At the EAM (force field) level, ZrFeNi3Pd (R3m) shows an elastic Debye temperature of 378.6 K.
At the DFT-PBEsol level, Tl3In2I5 (C2/m) shows an elastic Debye temperature of 106.5 K.
At the DFT-PBEsol level, LaY<sub>5</sub>As<sub>6</sub> (C2/m, no. 12) shows an elastic Debye temperature of 335.4 K.
At the DFT-PBEsol level, LaPdAuSn<sub>2</sub> (P2<sub>1</sub>/m, no. 11) shows an elastic Debye temperature of 195.3 K.
At the rigid-ion Morse (force field) level, Zn<sub>2</sub>TiSnO<sub>6</sub> (R3, no. 146) shows an elastic Debye temperature of 610.5 K.
According to DFT-PBEsol, Sc<sub>2</sub>BiSe (R-3m, no. 166) has an elastic Debye temperature of 289.1 K.
At the EAM (force field) level, TiPtCo2 (P21/m) shows an elastic Debye temperature of 285.4 K.
According to DFT-PBEsol, Sr2CdO3 (Immm) has an elastic Debye temperature of 365.0 K.
According to PET-OMAD-S (machine-learned potential), InGaAl3As5 (Cm) has an elastic Debye temperature of 313.6 K.
At the DFT-r2SCAN level, Sc3C (Immm) shows an elastic Debye temperature of 493.0 K.
At the SevenNet-l3i5 (machine-learned potential) level, Sc<sub>6</sub>O<sub>5</sub> (C2/m, no. 12) shows an elastic Debye temperature of 574.0 K.
At the SevenNet-0 (machine-learned potential) level, BaPb<sub>5</sub>HfO<sub>8</sub> (Immm, no. 71) shows an elastic Debye temperature of 243.0 K.
At the DFT-r2SCAN level, Y3Ag2Ga (C2/m) shows an elastic Debye temperature of 252.5 K.
At the EAM (force field) level, TaAlCoCu<sub>3</sub> (R3m, no. 160) shows an elastic Debye temperature of 331.1 K.
According to DFT-PBEsol, Ti<sub>5</sub>NbIr<sub>6</sub> (Immm, no. 71) has an elastic Debye temperature of 367.0 K.
According to SevenNet-l3i5 (machine-learned potential), Ru<sub>3</sub>RhAl<sub>8</sub> (Immm, no. 71) has an elastic Debye temperature of 323.8 K.
At the DFT-PBEsol level, Pd<sub>2</sub>P (Cmc2<sub>1</sub>, no. 36) shows an elastic Debye temperature of 276.5 K.
At the DFT-PBEsol level, ordered Sc<sub>0.5</sub>In<sub>0.5</sub>N (P3m1, no. 156) shows an elastic Debye temperature of 383.6 K.
According to DFT-HSE06, ordered Ba<sub>0.5</sub>Sr<sub>0.5</sub>Po (P4/mmm, no. 123) has an elastic Debye temperature of 156.9 K.
According to DFT-PBEsol, YAlO3 (Pmc21) has an elastic Debye temperature of 596.3 K.
At the DFT-PBEsol level, indium(I) selenide (In<sub>2</sub>Se) (P2<sub>1</sub>/m, no. 11) shows an elastic Debye temperature of 190.1 K.
According to DFT-r2SCAN, Mg<sub>6</sub>TeSe<sub>5</sub> (C2/m, no. 12) has an elastic Debye temperature of 375.0 K.
At the HSE03+SOC level, CuBSSe (I2<sub>1</sub>2<sub>1</sub>2<sub>1</sub>, no. 24) shows an elastic Debye temperature of 448.3 K.
At the MACE-MPA-0 (machine-learned potential) level, VW<sub>3</sub>B<sub>8</sub> (P6/mmm, no. 191) shows an elastic Debye temperature of 647.6 K.